Simulation summary

Calculations on a freestanding (110)-oriented rutile GeO$_2$ (P42/mnm) film 6 cation layers thick (2×1 cell, bare, doped with 1 Si for Ge per 36 Å² cell, dopants in the outermost cation layer) with r2SCAN on r2SCAN+rVV10 geometries (remark: the same calculation in r2SCAN+rVV10 missed its lab check) yield a segregation energy relative to the film center (negative = favorable) of 0.124 eV per Si.
Calculations on a free-standing (101) film of 6 cation layers cut from tetragonal (P42/nmc) HfO2 (indexed on a 3.6 × 3.6 × 5.2 Å cell, with 2 H2O taken up on each face, doped with 1 Si for Hf per 45 Å² cell, dopants in the outermost cation layer at the face with the lower vacuum level before doping) with r2SCAN+rVV10 (remark: this method missed its lab check; includes the doped film's leaving its phase) yield a segregation energy relative to the film center (negative = favorable) of -0.767 eV per Si.
With LDA on r2SCAN+rVV10 geometries, we obtain for a free-standing (111) film of 6 cation layers cut from polar orthorhombic (Pca21) Hf0.5Zr0.5O2 (polar axis c, Hf and Zr in alternate planes, with 1 × (OH⁻ added on the positive face and H⁺ added on the negative face), doped with 1 Si for Hf per 45 Å² cell, dopants in the outermost cation layer at the polarization's positive face) (remark: the same calculation in r2SCAN+rVV10 missed its lab check) a segregation energy relative to the film center (negative = favorable) of -1.411 eV per Si.